First-principles data

| Crystal | Symmetry | System | Method | Remark | net p-electron spin within the atom's projector augmented-wave sphere [electrons] |
|---|---|---|---|---|---|
| alpha-Al₂O₃ | R-3c | Al-site Pt, charge 0, spin 1/2, about C1 symmetry, nucleus: O with 3 Al at 1.86 to 2.04 Å and 1 Pt at 2.03 Å, 2.03 Å from the atom with the most spin | hybrid DFT (HSE06) | - | 0.015 |
| baddeleyite-type HfO₂ | - | O-site C neighboring a Cu interstitial, charge 0, spin 1/2, on the O site with 4 Hf at a mean 2.20 Å, about C1 symmetry, nucleus: O with 1 Cu at 1.98 Å and 3 Hf at 2.11 to 2.20 Å, 3.04 Å from the atom with the most spin | hybrid DFT (HSE06) | - | 0.017 |
| baddeleyite (ZrO₂) | - | Zr-site Ca neighboring Zr-site Ti, charge -1, spin 1/2, about C1 symmetry, nucleus: O with 3 Zr at 2.06 to 2.15 Å, 2.74 Å from the atom with the most spin | hybrid DFT (HSE06) | this charge is never the stable one | 0.017 |
| HfSiO₄ | I4₁/amd | Hf-site La neighboring Hf-site La, charge 0, spin 1, about C1 symmetry, nucleus: O with 1 Si at 1.61 Å and 2 La at 2.35 to 2.39 Å, 5.57 Å from the atom with the most spin | hybrid DFT (HSE06) | the defect's images may have set the spin's place | 0.310 |
| wurtzite AlN | P63mc | B on Al's site next to O on N's site, charge 0, spin 1/2, about Cs symmetry, nucleus: N with 1 B at 1.59 Å and 3 Al at 1.92 Å, 1.59 Å from the atom with the most spin, mean of 2 alike | hybrid DFT (HSE06) | - | 0.018 |
| alpha-quartz GeO2 | P3121 | Al on Ge's site next to interstitial H, charge +1, spin 1/2, about C1 symmetry, nucleus: O with 1 Al at 1.69 Å and 1 Ge at 1.73 Å, 2.8 Å from the atom with the most spin | hybrid DFT (HSE06) | HSE06, which gave the structure, may spread the hole too far | 0.041 |
| α-quartz SiO₂ | - | Si-site Ga neighboring Si-site Ge, charge 0, spin 1/2, about C1 symmetry, nucleus: O with 1 Si at 1.60 Å and 1 Ga at 1.78 Å, 2.75 Å from the atom with the most spin | hybrid DFT (HSE06) | HSE06, which gave the structure, may spread the hole too far | 0.047 |
| ordered Hf₀.₅Zr₀.₅O₂ | Pc | O-site F neighboring Hf-site Si, polar orthorhombic phase, Hf and Zr in alternate (001) planes, charge 0, spin 1/2, on the O site with 2 Hf and 1 Zr at a mean 2.11 Å, about C1 symmetry, nucleus: O with 1 Si at 1.70 Å and 2 Zr at 2.11 to 2.26 Å, 1.7 Å from the atom with the most spin | hybrid DFT (HSE06) | this charge is never the stable one | 0.026 |
| GaN | - | Ga-site B neighboring Ga-site Zn, charge 0, spin 1/2, about C1 symmetry, nucleus: N with 3 Ga at 1.93 to 1.94 Å, with the most spin | hybrid DFT (HSE06) | - | 0.530 |
| anatase TiO2 | I41/amd | Ni on Ti's site, charge -2, spin 1, about D2d symmetry, nucleus: O with 2 Ti at 1.86 to 1.87 Å and 1 Ni at 2.09 Å, 2.09 Å from the atom with the most spin, mean of 2 alike | hybrid DFT (HSE06) | - | 0.035 |